Compound & Symmetry & System & Functional & Remark & Result & measured \\
\hline
yttrium silver telluride (YAgTe$_2$) & P-42$_1$m & - & r2SCAN+rVV10 & - & shear modulus μ 23 GPa; elastic modulus 59 GPa & - \\
Hf4MoIr3 & I4/mmm & - & DFT (r2SCAN) & - & shear modulus μ 90 GPa; elastic modulus 237 GPa & - \\
tantalum aluminum carbide (Ta$_4$AlC$_3$) & P6$_3$/mmc & dilute limit of Yb doping & DFT (PBEsol) & - & Yb solution enthalpy -1.02 eV; heat of solution of ytterbium at its solubility limit 0.13 eV; misfit volume of Yb 1.8 Å3 & - \\
platinum cadmium phosphide (Pt$_5$CdP) & P4/mmm & (0 0 1)-oriented surface & DFT (r2SCAN) & - & surface energy 1.36 J/m2 & - \\
W5Mo & Cmmm & - & DFT (r2SCAN) & - & volumetric mass density 17.71 g/cm3; energy relative to competing phases 8 meV atom⁻¹; cohesive energy of the solid 7.57 eV per atom; D(E$_F$) 0.39 per eV per atom & - \\
monocalcium aluminate & P2$_1$/m & - & hybrid DFT (HSE06) & - & calculated energy gap 6.91 eV & - \\
orthorhombic dysprosium chromite & - & - & DFT (r2SCAN) & 4f moments left out & maximum atomic magnetic moment μ$_{max}$ 2.33 μB; magnetic polarization J 0.00 T; energy of the lowest non-ferromagnetic order relative to the ferromagnetic state -34 meV per magnetic atom & ordered moment 9.6 μB (for Dy, 1.5 K) \\
Cd(SeH)Br & P63mc & - & r2SCAN+rVV10 & - & magnetic moment 0.00 μB/atom & - \\